First-principles data

| formula | space group | system | functional | remark | surface formation energy [J m-2] |
|---|---|---|---|---|---|
| Ca2AuBi | Fm-3m | (110) surface, 10.6 Å film | DFT (LDA) | doubtful: it includes the strain energy of another functional's geometry | 0.66 |
| YScTe(100) slab | P4/nmm | slab thickness = 12.6 Å | BLYP | doubtful: it includes the strain energy of another functional's geometry | 0.51 |